Calculated properties

| crystal | system | method | remark | isotropic ⁶⁹Ga hyperfine coupling a [MHz] | axial ⁶⁹Ga hyperfine coupling b (A∥ = a + 2b) [MHz] |
|---|---|---|---|---|---|
| gallium mononitride (GaN) | defect pair of Be on the Ga site and Mg on the Ga site, charge -1, spin 1/2, about C1 symmetry, nucleus: Ga with 4 N at 1.94 to 1.96 Å, 3.44 Å from the atom with the most spin | PBEsol on HSE06 geometries | the isotropic part lacks core polarization | -20.3 | 0.48 |